Task: estimate the hybrid DFT (HSE06) result for the (10-10) surface of Zr6GaBi2 (space group P-62m) (6.6 Å film).
Answer: E_vac − EF 3.73 eV

Task: estimate the GAM result for the (110) facet of Ta3WMo2 (space group P4/mmm) (4.5 Å film).
Answer: E_vac − EF 4.48 eV

Task: estimate the MVS result for the (100) surface of SrRuIrSi2 (space group I-4m2) (10.4 Å film).
Answer: E_vac − EF 3.89 eV

Q: What does vdW-DF-cx give for the (100) facet of LaIr2In2 (space group I4/mmm) (6.4 Å film)?
A: The E_vac − EF is 3.85 eV.

Q: What does DFT (PBEsol) give for the (110) facet of Ag4Zn2Ga5 (space group C2/m) (8.7 Å film)?
A: The E_vac − EF is 4.27 eV.

Q: What does vdW-DF3-opt2 give for the (001) facet of Zr2CoSi2 (space group C2/m) (8.2 Å film)?
A: The E_vac − EF is 3.61 eV.

Q: What does HISS give for the (110) surface of TiNb2Ru3 (space group P4/mmm) (8.6 Å film)?
A: The E_vac − EF is 4.64 eV.

Q: What does TASK give for Fe substituting for Pt in a sheet of PtS2 (25% Fe)?
A: The E_vac − EF is 5.64 eV.

Q: What does DFT (PBEsol) give for the (10-10) facet of Ti5Si (space group R32) (5.7 Å film)?
A: The E_vac − EF is 3.43 eV.

Q: What does DFT (PBEsol) give for a (100)-oriented film of CaMn2NP (about 7 Å thick (on the ordered crystal's own axes), with Zn for the outermost Mn)?
A: The E_vac − EF is 4.00 eV.

Task: estimate the DFT (r2SCAN) result for the (10-10) surface of Sc3Ir2In3 (space group P-62m) (19.2 Å film).
Answer: E_vac − EF 3.51 eV

Task: estimate the hybrid DFT (HSE06) result for the (101) surface of Ni5Cu (space group P4/mmm) (7.2 Å film) (remark: doubtful).
Answer: E_vac − EF 4.08 eV

Task: estimate the DFT (PBEsol) result for the (11-20) facet of Ag3Te (space group P6_3/mmc) (9.2 Å film).
Answer: E_vac − EF 4.56 eV

Task: estimate the vdW-DF-cx result for the (110) facet of La2PtN2 (space group I4/mmm) (10.5 Å film).
Answer: E_vac − EF 2.94 eV

Q: What does DFT (PBEsol) give for the (110) facet of In2GaTe3 (space group I4/mmm) (6.1 Å film)?
A: The E_vac − EF is 4.41 eV.

Task: estimate the rev-vdW-DF2 result for the (101) facet of Mg3PtAu2 (space group P4/mmm) (9.1 Å film).
Answer: E_vac − EF 4.03 eV

Task: estimate the DFT (r2SCAN) result for the (001) facet of Y2Al (space group Pnma) (18.7 Å film).
Answer: E_vac − EF 3.38 eV

Q: What does hybrid DFT (HSE06) give for the (11-20) facet of V3Mo2 (space group R-3m) (4.2 Å film)?
A: The E_vac − EF is 4.53 eV.

Task: estimate the HSE06+D3(BJ) result for a two-dimensional structure of TaNbAgS4 (space group P3m1) (2 layers) (remark: doubtful).
Answer: E_vac − EF 6.03 eV

Task: estimate the DFT (PBEsol) result for the (11-20) facet of HfTaCN (space group P3m1) (7.7 Å film).
Answer: E_vac − EF 3.95 eV

Task: estimate the DFT (PBEsol) result for the (10-10) surface of Sr3RhIn3Sn2 (space group P-62m) (20.0 Å film).
Answer: E_vac − EF 3.15 eV

Q: What does r²SCAN+rVV10 give for the (001) facet of TiCo4Ge6 (space group I-42m) (12.7 Å film)?
A: The E_vac − EF is 5.10 eV.

Q: What does DFT (r2SCAN) give for a substitutional P impurity at the Se site (next to 3 Pd) in a sheet of PdSnSe3 (1 in 12)?
A: The E_vac − EF is 5.37 eV.

Q: What does TASK give for the (11-20) facet of CaHg2 (space group P6/mmm) (12.2 Å film)?
A: The E_vac − EF is 3.39 eV.